r2SCAN+rVV10 run on hydrogenated amorphous SiCN with 21 atomic percent hydrogen (simulated as Si46N32C26H28), reaction Si-N + H2O → Si-OH + H-N of one molecule with one Si-N bond, at one 1.84 Å bond picked for a low transition state, with the attacked Si bonded to 1 N and 3 C, and the leaving N to 3 Si at angles of 84° and 132° to the bond, with the molecule beside it, before it reacts (remark: the glass is a bond-switching model) finished: Si–N distance (attacked atom to leaving atom) = 1.84 angstrom, distance of the molecule's oxygen atom from the attacked silicon atom = 3.49 angstrom, internuclear distance r from the transferred H to the O of the attacking molecule = 0.98 angstrom, r(leaving N···transferred H) = 3.07 angstrom
r2SCAN+rVV10 run on amorphous Si3N4, reaction Si-N + H2S → Si-SH + H-N of one molecule with one Si-N bond, at one 1.82 Å bond picked for a low transition state, with the attacked Si bonded to 4 N, and the leaving N to 3 Si at angles of 90° and 134° to the bond, with the molecule beside it, before it reacts (remark: a learned potential made the glass; other bonds change too; the molecule is no longer intact at the start) finished: Si–N distance (attacked atom to leaving atom) = 3.24 angstrom, distance of the molecule's sulfur atom from the attacked silicon atom = 2.54 angstrom, internuclear distance r from the transferred H to the S of the attacking molecule = 1.35 angstrom, r(leaving N···transferred H) = 2.65 angstrom
r2SCAN+rVV10 run on a-SiN:H ([H] = 20 at.%, cell composition Si44N62H26), reaction Si-N + HF → Si-F + H-N of one molecule with one Si-N bond, at one 1.86 Å bond picked for a low product, with the attacked Si bonded to 4 N, and the leaving N to 3 Si at angles of 120° and 128° to the bond, with the molecule beside it, before it reacts (remark: the glass is a bond-switching model) finished: Si–N distance (attacked atom to leaving atom) = 1.87 angstrom, distance of the molecule's fluorine atom from the attacked silicon atom = 3.27 angstrom, internuclear distance r from the transferred H to the F of the attacking molecule = 0.97 angstrom, r(leaving N···transferred H) = 2.46 angstrom
r2SCAN+rVV10 run on glassy Si2N2O, reaction Si-N + HBr → Si-Br + H-N of one molecule with one Si-N bond, at one 1.78 Å bond picked as typical, with the attacked Si bonded to 1 O and 3 N, and the leaving N to 3 Si at angles of 123° and 123° to the bond, in the product (remark: a learned potential made the glass; the molecule splits at another bond first; the attacked bond doesn't fully break) finished: Si–N distance (attacked atom to leaving atom) = 2.11 angstrom, distance of the molecule's bromine atom from the attacked silicon atom = 2.36 angstrom, internuclear distance r from the transferred H to the Br of the attacking molecule = 3.78 angstrom, r(leaving N···transferred H) = 1.03 angstrom
r2SCAN+rVV10 run on amorphous SiOCN with 11% H (modelled as Si40O40N18C10H14), reaction Si-N + HCl → Si-Cl + H-N of one molecule with one Si-N bond, at one 1.69 Å bond picked for a low transition state, with the attacked Si bonded to 2 O and 2 N, and the leaving N to 1 H and 2 Si at angles of 117° and 135° to the bond, in the product (remark: the glass is a bond-switching model; the attacked bond doesn't fully break) finished: Si–N distance (attacked atom to leaving atom) = 1.90 angstrom, distance of the molecule's chlorine atom from the attacked silicon atom = 2.09 angstrom, internuclear distance r from the transferred H to the Cl of the attacking molecule = 3.79 angstrom, r(leaving N···transferred H) = 1.02 angstrom
r2SCAN+rVV10 run on hydrogenated amorphous SiCN with 39 atomic percent hydrogen (simulated as Si36N22C28H54), reaction Si-N + NH3 → Si-NH2 + H-N of one molecule with one Si-N bond, at one 1.79 Å bond picked for a low product, with the attacked Si bonded to 4 N, and the leaving N to 3 Si at angles of 112° and 127° to the bond, with the molecule beside it, before it reacts (remark: the glass is a bond-switching model) finished: Si–N distance (attacked atom to leaving atom) = 1.80 angstrom, distance of the molecule's nitrogen atom from the attacked silicon atom = 3.36 angstrom, internuclear distance r from the transferred H to the N of the attacking molecule = 1.02 angstrom, r(leaving N···transferred H) = 5.04 angstrom
r2SCAN+rVV10 run on silicon-rich amorphous SiN:H network in which H makes up 13% of the atoms (Si52N56H16 cell), reaction Si-N + HF → Si-F + H-N of one molecule with one Si-N bond, reactant complex, one representative bond of original length 1.75 Å between the attacked Si (bound to 4 N) and the leaving N (bound to 3 Si, at 118° and 127° to the bond) (remark: the glass is a bond-switching model) finished: Si–N distance (attacked atom to leaving atom) = 1.74 angstrom, distance of the molecule's fluorine atom from the attacked silicon atom = 3.83 angstrom, internuclear distance r from the transferred H to the F of the attacking molecule = 0.97 angstrom, r(leaving N···transferred H) = 3.46 angstrom
r2SCAN+rVV10 run on amorphous Hf2Si2O5N2, reaction Si-N + H2O → Si-OH + H-N of one molecule with one Si-N bond, at one 1.78 Å bond picked for a low transition state and for a low product, with the attacked Si bonded to 3 O and 1 N, and the leaving N to 3 Si at angles of 116° and 120° to the bond, in the product (remark: a learned potential made the glass) finished: Si–N distance (attacked atom to leaving atom) = 3.36 angstrom, distance of the molecule's oxygen atom from the attacked silicon atom = 1.61 angstrom, internuclear distance r from the transferred H to the O of the attacking molecule = 2.09 angstrom, r(leaving N···transferred H) = 1.02 angstrom
r2SCAN+rVV10 run on glassy Si4O5N2, reaction Si-N + HF → Si-F + H-N of one molecule with one Si-N bond, at one 1.73 Å bond picked as typical, with the attacked Si bonded to 2 O and 2 N, and the leaving N to 3 Si at angles of 131° and 131° to the bond, at the transition state (remark: a learned potential made the glass; the highest of 2 saddles; the attacked bond doesn't fully break; a higher saddle may lie on the way) finished: Si–N distance (attacked atom to leaving atom) = 1.84 angstrom, distance of the molecule's fluorine atom from the attacked silicon atom = 2.06 angstrom, internuclear distance r from the transferred H to the F of the attacking molecule = 1.52 angstrom, r(leaving N···transferred H) = 1.08 angstrom
r2SCAN+rVV10 run on amorphous SiBCN with 8% H (modelled as Si28B24N54C8H10), reaction Si-N + NH3 → Si-NH2 + H-N of one molecule with one Si-N bond, at one 1.74 Å bond picked as typical, with the attacked Si bonded to 4 N, and the leaving N to 1 B and 2 Si at angles of 116° and 121° to the bond, with the molecule beside it, before it reacts (remark: the glass is a bond-switching model; other bonds change too) finished: Si–N distance (attacked atom to leaving atom) = 1.79 angstrom, distance of the molecule's nitrogen atom from the attacked silicon atom = 1.99 angstrom, internuclear distance r from the transferred H to the N of the attacking molecule = 1.02 angstrom, r(leaving N···transferred H) = 2.65 angstrom